formula; space group; functional; remark; mixing enthalpy with respect to Imm2 Ti2MoRuN2 and Imm2 V2MoRuN2 [meV/atom]
Mo2N4Ru2TiV3; C2, #5; DFT (LDA); doubtful: it includes the strain energy of another functional's geometry; 5.573